Computed values

Task: estimate the HSE06 on r2SCAN+rVV10 geometries result for a free-standing (110) slab of tetragonal (P42/nmc) Hf₀.₅Zr₀.₅O₂ with 6 cation layers (1 HF adsorbed on each side of the slab per 26 Å² cell, Hf and Zr on alternating planes, indexed to a 3.6 × 3.6 × 5.2 Å bulk cell) (remark: this method missed its lab check; it may have no barrier to the lower form; sensitive to the arrangement of H; only metastable; the k-mesh can miss a band edge).
Answer: bulk-referenced ionization potential (average of the two surfaces) 8.88 eV

Q: What does one-shot HSE06 on r2SCAN+rVV10 orbitals and geometries give for an m-ZrO₂ (010) slab in vacuum (P21/c, 6 cation layers) (bare slab subjected to a biaxial strain of -3%) (remark: this method missed its lab check; the k-mesh can miss a band edge)?
A: The bulk-referenced ionization potential (average of the two surfaces) is 9.01 eV.

Q: What does HSE06 on r2SCAN+rVV10 geometries give for a Pca2_1 HfO₂ (011) slab in vacuum (4 cation layers) (polar axis along c, clean surfaces) (remark: this method missed its lab check; it may have no barrier to the lower form; only metastable; the k-mesh can miss a band edge)?
A: The ionisation energy I from bulk Ev at the surface with positive bound charge is 6.98 eV and the bulk-based ionization potential (IP) of the negative polar face is 7.71 eV.